| Compound | Symmetry | System | Functional | Remark | Result |
|---|---|---|---|---|---|
| ZrMoC₂ | P4/mmm | - | LDA | - | average DOS within approximately ±0.2 eV of the Fermi level 0.436 states/eV per atom; average band velocity magnitude at E_F 6.106 10⁵ m/s |
| Co₂MoVSb₄ | P6̄m2 | - | PBE | - | average DOS within approximately ±0.2 eV of the Fermi level 0.675 states/eV per atom |
| Fe₃CoPt₄ | C2/m | +1% axial strain along [001] at fixed cross-section | PBEsol | - | average DOS within approximately ±0.2 eV of the Fermi level 0.655 states/eV per atom; spin polarization ratio near the Fermi energy -41.06 %; maximum local spin moment 3.072 μB |
| BaCd2Sb2 | P-3m1 | - | PBEsol | doubtful | average DOS within approximately ±0.2 eV of the Fermi level 0.035 states/eV per atom |